Computed values

freestanding (211)-oriented antipolar Pbca ZrO₂ thin film with a thickness of 5 cation layers, +1.5% biaxially strained bare slab, indexed to a 10.1 × 5.3 × 5.1 Å cell; r2SCAN+rVV10 (remark: the same calculation in HSE06 missed its lab check; the k-mesh can miss a band edge); ionization energy (IE) from the bulk VBM to the mean vacuum level of the two faces 7.27 eV
substrate-free HfO₂ film with a thickness of 8 cation layers, cut parallel to the (101) plane of the polar Pca21 crystal, polar axis [001], H₂O-covered surfaces (3 H₂O/36 Å² each); r2SCAN+rVV10 (remark: not checked against measurements; it may have no barrier to the lower form; sensitive to the arrangement of H; only metastable; the k-mesh can miss a band edge); ionization energy at the positive polar face 3.42 eV; E_vac − E_VBM at the negative polar surface 6.52 eV; electron affinity of the positive polar surface 0.69 eV; EA (negative polar face) 3.79 eV; calculated band gap (counting any surface states) 2.73 eV
slab model of the monoclinic Hf₀.₅Zr₀.₅O₂ (1̄01) surface (P21/c, free-standing, 10 cation layers), plane-by-plane Hf/Zr ordering, uncovered surfaces; one-shot HSE06 on r2SCAN+rVV10 orbitals and geometries (remark: this method missed its lab check; the k-mesh can miss a band edge); ionization energy (IE) from the bulk VBM to the mean vacuum level of the two faces 7.62 eV